Within PBEsol on HSE06 geometries, a vacant arsenic site (Va_As) in GaAs (gallium monoarsenide) (charge +2, spin 1/2, about C3v symmetry, nucleus: As with 4 Ga at 2.45 to 2.46 Å, 6.03 Å from the atom with the most spin, mean of 6 alike) (remark: this charge is never the stable one; the sign means little, as η is near 1) is found to have a ⁷⁵As NQCC of 8.83 MHz.